Calculated properties

DFT-PBEsol run on La2AsI2 (#164) finished: lowest principal resistivity ρ_min at 300 K (phonon scattering only) = 29.41 uOhm cm, electrical resistivity anisotropy ratio (max/min) = 36.42, phonon-limited electrical resistivity at 77 K from the Ziman formula = 8.32 uOhm cm, phonon-limited TCR at 300 K = 0.35 % per K, Drude relaxation time at 300 K = 15.9 fs, PBEsol plasma energy = 2.66 eV
DFT-PBEsol run on Pt2CuIn (P4/mmm) finished: lowest principal resistivity ρ_min at 300 K (phonon scattering only) = 5.43 uOhm cm, electrical resistivity anisotropy ratio (max/min) = 1.66, phonon-limited electrical resistivity at 77 K from the Ziman formula = 1.46 uOhm cm, phonon-limited TCR at 300 K = 0.35 % per K, Drude relaxation time at 300 K = 26.3 fs, PBEsol plasma energy = 5.02 eV
DFT-PBEsol run on TiWC2 (#194) finished: lowest principal resistivity ρ_min at 300 K (phonon scattering only) = 26.97 uOhm cm, electrical resistivity anisotropy ratio (max/min) = 1.38, phonon-limited electrical resistivity at 77 K from the Ziman formula = 2.35 uOhm cm, phonon-limited TCR at 300 K = 0.486 % per K, Drude relaxation time at 300 K = 41.8 fs, PBEsol plasma energy = 1.99 eV
DFT-PBEsol run on Ni2ZnSi (#225) finished: lowest principal resistivity ρ_min at 300 K (phonon scattering only) = 9.84 uOhm cm, electrical resistivity anisotropy ratio (max/min) = 1.00, resistivity of a square wire of width 8 nm at 300 K = 21.0 uOhm cm
DFT-PBEsol run on L21 ScNi2Al finished: lowest principal resistivity ρ_min at 300 K (phonon scattering only) = 12.97 uOhm cm, electrical resistivity anisotropy ratio (max/min) = 1.00, resistivity of a square wire of width 8 nm at 300 K = 17.5 uOhm cm
DFT-PBEsol run on L12 hafnium trialuminide (#221) finished: lowest principal resistivity ρ_min at 300 K (phonon scattering only) = 7.72 uOhm cm, electrical resistivity anisotropy ratio (max/min) = 1.00, phonon-limited electrical resistivity at 77 K from the Ziman formula = 0.98 uOhm cm, phonon-limited TCR at 300 K = 0.383 % per K, Drude relaxation time at 300 K = 12.1 fs, PBEsol plasma energy = 7.24 eV
DFT-PBEsol run on L12 NbZn3 finished: lowest principal resistivity ρ_min at 300 K (phonon scattering only) = 10.80 uOhm cm, electrical resistivity anisotropy ratio (max/min) = 1.00, resistivity of a square wire of width 8 nm at 300 K = 30.0 uOhm cm
DFT-PBEsol run on ThAuSi (#187) finished: lowest principal resistivity ρ_min at 300 K (phonon scattering only) = 78.22 uOhm cm, electrical resistivity anisotropy ratio (max/min) = 1.28, phonon-limited electrical resistivity at 77 K from the Ziman formula = 19.40 uOhm cm, phonon-limited TCR at 300 K = 0.35 % per K, Drude relaxation time at 300 K = 4.2 fs, PBEsol plasma energy = 3.56 eV
DFT-PBEsol run on CaNbN2 (#166) finished: lowest principal resistivity ρ_min at 300 K (phonon scattering only) = 57.42 uOhm cm, electrical resistivity anisotropy ratio (max/min) = 1.60, phonon-limited electrical resistivity at 77 K from the Ziman formula = 9.00 uOhm cm, phonon-limited TCR at 300 K = 0.40 % per K, Drude relaxation time at 300 K = 2.9 fs, PBEsol plasma energy = 5.05 eV
DFT-PBEsol run on B2 YIn (#221) finished: lowest principal resistivity ρ_min at 300 K (phonon scattering only) = 27.66 uOhm cm, electrical resistivity anisotropy ratio (max/min) = 1.00, phonon-limited electrical resistivity at 77 K from the Ziman formula = 5.71 uOhm cm, phonon-limited TCR at 300 K = 0.345 % per K, Drude relaxation time at 300 K = 13.9 fs, PBEsol plasma energy = 3.57 eV
DFT-PBEsol run on La2ON (#166) finished: lowest principal resistivity ρ_min at 300 K (phonon scattering only) = 16.54 uOhm cm, electrical resistivity anisotropy ratio (max/min) = 1.02, phonon-limited electrical resistivity at 77 K from the Ziman formula = 1.58 uOhm cm, phonon-limited TCR at 300 K = 0.41 % per K, Drude relaxation time at 300 K = 10.5 fs, PBEsol plasma energy = 5.28 eV
DFT-PBEsol run on CsSc3Bi2Te2 (#166) finished: lowest principal resistivity ρ_min at 300 K (phonon scattering only) = 39.00 uOhm cm, electrical resistivity anisotropy ratio (max/min) = 3.95, phonon-limited electrical resistivity at 77 K from the Ziman formula = 8.67 uOhm cm, phonon-limited TCR at 300 K = 0.36 % per K, Drude relaxation time at 300 K = 27.8 fs, PBEsol plasma energy = 1.84 eV
DFT-r2SCAN run on PdBi (P63/mmc) finished: lowest principal resistivity ρ_min at 300 K (phonon scattering only) = 10.39 uOhm cm
DFT-PBEsol run on Ni3Pb2S2 (#166) finished: lowest principal resistivity ρ_min at 300 K (phonon scattering only) = 86.24 uOhm cm, electrical resistivity anisotropy ratio (max/min) = 1.15, phonon-limited electrical resistivity at 77 K from the Ziman formula = 18.21 uOhm cm, phonon-limited TCR at 300 K = 0.36 % per K, Drude relaxation time at 300 K = 13.4 fs, PBEsol plasma energy = 1.97 eV
DFT-r2SCAN run on HfZr2CdB4 (#187) finished: lowest principal resistivity ρ_min at 300 K (phonon scattering only) = 18.58 uOhm cm, electrical resistivity anisotropy ratio (max/min) = 8.30, phonon-limited resistivity at 77 K from the Ziman formula (r2SCAN) = 4.03 uOhm cm, temperature coefficient of the phonon-limited resistivity at 300 K in r2SCAN = 0.384 % per K, electron transport lifetime τtr at 300 K (Drude model, r2SCAN) = 12.0 fs, ħω_p (r²SCAN) = 3.93 eV
DFT-r2SCAN run on Th2Sb2AsS (Pmma) finished: lowest principal resistivity ρ_min at 300 K (phonon scattering only) = 9.70 uOhm cm
DFT-PBEsol run on LuInGa2 (#123) finished: lowest principal resistivity ρ_min at 300 K (phonon scattering only) = 9.32 uOhm cm, electrical resistivity anisotropy ratio (max/min) = 1.45, resistivity of a square wire of width 8 nm at 300 K = 19.6 uOhm cm
DFT-PBEsol run on LuTaC2 (#166) finished: lowest principal resistivity ρ_min at 300 K (phonon scattering only) = 18.35 uOhm cm, electrical resistivity anisotropy ratio (max/min) = 1.21, phonon-limited electrical resistivity at 77 K from the Ziman formula = 2.04 uOhm cm, phonon-limited TCR at 300 K = 0.47 % per K, Drude relaxation time at 300 K = 20.7 fs, PBEsol plasma energy = 3.38 eV
DFT-PBEsol run on Hf2CBi (#194) finished: lowest principal resistivity ρ_min at 300 K (phonon scattering only) = 11.80 uOhm cm, electrical resistivity anisotropy ratio (max/min) = 3.00, phonon-limited electrical resistivity at 77 K from the Ziman formula = 2.85 uOhm cm, phonon-limited TCR at 300 K = 0.37 % per K, Drude relaxation time at 300 K = 9.7 fs, PBEsol plasma energy = 5.77 eV
DFT-r2SCAN run on CuAu-type MgIn finished: lowest principal resistivity ρ_min at 300 K (phonon scattering only) = 5.06 uOhm cm, electrical resistivity anisotropy ratio (max/min) = 1.23, phonon-limited resistivity at 77 K from the Ziman formula (r2SCAN) = 1.09 uOhm cm, temperature coefficient of the phonon-limited resistivity at 300 K in r2SCAN = 0.347 % per K, electron transport lifetime τtr at 300 K (Drude model, r2SCAN) = 9.8 fs, ħω_p (r²SCAN) = 9.63 eV
DFT-PBEsol run on Sc2ON (R-3m) finished: lowest principal resistivity ρ_min at 300 K (phonon scattering only) = 9.68 uOhm cm, electrical resistivity anisotropy ratio (max/min) = 1.25, phonon-limited electrical resistivity at 77 K from the Ziman formula = 0.31 uOhm cm, phonon-limited TCR at 300 K = 0.50 % per K, Drude relaxation time at 300 K = 13.7 fs, PBEsol plasma energy = 5.87 eV
DFT-PBEsol run on LiCa2In (#225) finished: lowest principal resistivity ρ_min at 300 K (phonon scattering only) = 59.00 uOhm cm, electrical resistivity anisotropy ratio (max/min) = 1.00, resistivity of a square wire of width 8 nm at 300 K = 90.0 uOhm cm
DFT-PBEsol run on Sc2TcZn (Fm-3m) finished: lowest principal resistivity ρ_min at 300 K (phonon scattering only) = 22.52 uOhm cm, electrical resistivity anisotropy ratio (max/min) = 1.00, phonon-limited electrical resistivity at 77 K from the Ziman formula = 3.42 uOhm cm, phonon-limited TCR at 300 K = 0.37 % per K, Drude relaxation time at 300 K = 9.1 fs, PBEsol plasma energy = 4.89 eV
DFT-PBEsol run on KLu2Au3 (#123) finished: lowest principal resistivity ρ_min at 300 K (phonon scattering only) = 27.88 uOhm cm, electrical resistivity anisotropy ratio (max/min) = 3.88, phonon-limited electrical resistivity at 77 K from the Ziman formula = 8.59 uOhm cm, phonon-limited TCR at 300 K = 0.34 % per K, Drude relaxation time at 300 K = 7.8 fs, PBEsol plasma energy = 4.11 eV
DFT-PBEsol run on Zr3HgN (#221) finished: lowest principal resistivity ρ_min at 300 K (phonon scattering only) = 62.19 uOhm cm, electrical resistivity anisotropy ratio (max/min) = 1.00, phonon-limited electrical resistivity at 77 K from the Ziman formula = 10.91 uOhm cm, phonon-limited TCR at 300 K = 0.36 % per K, Drude relaxation time at 300 K = 7.0 fs, PBEsol plasma energy = 3.34 eV
DFT-PBEsol run on ScGaAl2 (#123) finished: lowest principal resistivity ρ_min at 300 K (phonon scattering only) = 7.55 uOhm cm, electrical resistivity anisotropy ratio (max/min) = 1.13, phonon-limited electrical resistivity at 77 K from the Ziman formula = 0.84 uOhm cm, phonon-limited TCR at 300 K = 0.39 % per K, Drude relaxation time at 300 K = 17.1 fs, PBEsol plasma energy = 5.91 eV
DFT-r2SCAN run on PbNbS2 (#194) finished: lowest principal resistivity ρ_min at 300 K (phonon scattering only) = 14.61 uOhm cm, electrical resistivity anisotropy ratio (max/min) = 3.29, phonon-limited resistivity at 77 K from the Ziman formula (r2SCAN) = 3.39 uOhm cm, temperature coefficient of the phonon-limited resistivity at 300 K in r2SCAN = 0.37 % per K, electron transport lifetime τtr at 300 K (Drude model, r2SCAN) = 13.8 fs, ħω_p (r²SCAN) = 4.31 eV
DFT-PBEsol run on CaPb (P4/mmm) finished: lowest principal resistivity ρ_min at 300 K (phonon scattering only) = 12.20 uOhm cm, electrical resistivity anisotropy ratio (max/min) = 3.18, phonon-limited electrical resistivity at 77 K from the Ziman formula = 3.59 uOhm cm, phonon-limited TCR at 300 K = 0.34 % per K, Drude relaxation time at 300 K = 7.9 fs, PBEsol plasma energy = 6.26 eV
DFT-PBEsol run on SrAcPt2Sb2 (P-3m1) finished: lowest principal resistivity ρ_min at 300 K (phonon scattering only) = 18.87 uOhm cm, electrical resistivity anisotropy ratio (max/min) = 58.07, phonon-limited electrical resistivity at 77 K from the Ziman formula = 5.99 uOhm cm, phonon-limited TCR at 300 K = 0.344 % per K, Drude relaxation time at 300 K = 14.9 fs, PBEsol plasma energy = 3.42 eV
DFT-PBEsol run on SrZn2Al2 (#139) finished: lowest principal resistivity ρ_min at 300 K (phonon scattering only) = 9.30 uOhm cm, electrical resistivity anisotropy ratio (max/min) = 1.24, resistivity of a square wire of width 8 nm at 300 K = 22.7 uOhm cm
DFT-PBEsol run on scandium monoantimonide (#194) finished: lowest principal resistivity ρ_min at 300 K (phonon scattering only) = 16.22 uOhm cm, electrical resistivity anisotropy ratio (max/min) = 1.50, phonon-limited electrical resistivity at 77 K from the Ziman formula = 2.42 uOhm cm, phonon-limited TCR at 300 K = 0.37 % per K, Drude relaxation time at 300 K = 35.4 fs, PBEsol plasma energy = 2.75 eV
DFT-PBEsol run on LiAu2 (#139) finished: lowest principal resistivity ρ_min at 300 K (phonon scattering only) = 2.83 uOhm cm, electrical resistivity anisotropy ratio (max/min) = 3.86, phonon-limited electrical resistivity at 77 K from the Ziman formula = 0.75 uOhm cm, phonon-limited TCR at 300 K = 0.356 % per K, Drude relaxation time at 300 K = 21.1 fs, PBEsol plasma energy = 7.86 eV